DFT results

α-cristobalite SiO₂(101) slab bearing 4.9 single silanols (≡Si-OH) per square nanometer of surface, band of the C-H stretch of CH bonded to two C and Ru (4 modes per cell) at the reacting site before the step O-Ru(EtCp)* + N2H4 → O-Ru(NHNH2)* + EtCpH (earlier: Ru(EtCp)(dmpd) binds at O-H and loses dmpd as Hdmpd; dmpd = 2,4-dimethylpentadienyl), lateral cell size 1.6 nm²
functional: rev-vdW-DF2
average length of the stretching bonds: 1.090 angstrom

a free-standing (112) film of 8 cation layers cut from tetragonal (P42/nmc) HfO2, indexed on a 3.6 × 3.6 × 5.2 Å cell, with 2 H2O taken up on each face per 36 Å² cell
functional: r2SCAN on r2SCAN+rVV10 geometries
remark: the same calculation in r2SCAN+rVV10 missed its lab check; the bare film is only metastable; it may have no barrier to the lower form; only metastable
reaction energy per H₂O taken up by the bare film (negative if exothermic): -2.016 eV

As on Ga's site with added H near the interface of Al2O3 on cation-terminated In0.5Ga0.5As(001), In₀.₅Ga₀.₅As side of interface 2 with Al₂O₃ (lower In₀.₅Ga₀.₅As(001) face, cation-terminated), distance 9.3 Å
functional: TASK
remark: one site in one model; shallow levels aren't counted; the passivant doesn't stay bonded at the defect
equilibrium charge state with EF = E_VBM of In₀.₅Ga₀.₅As: 1 e
favored charge state under n-type-limit conditions, EF = EC of In₀.₅Ga₀.₅As: -1 e

gallium arsenide (F-43m), Au_Ga substitutional defect at a 30° Shockley partial with Ga core, Burgers vector 1/6⟨112⟩, line along ⟨110⟩, glide plane (111), core structure: glide set, with its core atoms paired along the line, one defect per 16.0 Å of line
functional: r2SCAN
shortest bond length of Au at the dislocation core in the 0 charge state: 2.43 angstrom
Loewdin partial charge of the gold atom at the dislocation core, for overall defect charge 0: 0.66 e
distance from the dislocation core center to the most stable site, q = 0: 0.7 angstrom
excess Voronoi volume of its most stable site in the clean dislocation core, for charge state 0: -0.4 %

amorphous In-Zn mixed oxide with a molar In-to-Zn ratio of 2:1, O atom (bonded to 3 In and 1 Zn at 2.04 to 2.35 Å), defect-free, melt-quenched sample 6
functional: r2SCAN
remark: such values missed their lab check; a learned potential made the glass
¹⁷O quadrupole coupling C_Q (eQV_zz/h): 2.05 MHz
EFG asymmetry parameter η: 0.43

bare hexagonal La2O3(0001), reaction La* + CH3COOH(g) → La(CH3COO)* + H* (on O) at a top La atom (originally bonded to 6 O), 1.20 nm² cell
functional: HSE06-D3(BJ)//r2SCAN+rVV10
remark: not checked against measurements
reaction energy of the ligand uptake step: -1.99 eV

solid Pr(C5H4SiMe3)3 (C5H4SiMe3 has SMILES C[Si](C)(C)c1cc[cH-]c1), molecular crystal, space group Pbca, 8 formula units per primitive cell
functional: PBE0-D4//rev-vdW-DF2
remark: the same calculation in rev-vdW-DF2 missed its lab check on differences between like compounds
electronic sublimation energy (no vibrational corrections): 132.2 kJ mol⁻¹
ΔH_subl at 298 K (est., static energy less 2RT): 127.3 kJ mol⁻¹
D4 contribution to ΔE_sub (static): 150.2 kJ mol⁻¹

reaction Al(CH₃)₃* → Al(CH₃)₂* + CH₃* on Al/Co-terminated CoAl(110) precovered with 6.6 CH₃ per nm², simulation cell of 0.91 nm² in the surface plane
functional: optB88-vdW//rev-vdW-DF2
remark: this method puts whole depositions too far uphill; the layer rearranges into a higher form than its reference, and a lower one may exist; an adsorbed state may be short-lived
reaction energy relative to isolated adsorbed species, without coadsorbate interactions: 0.29 eV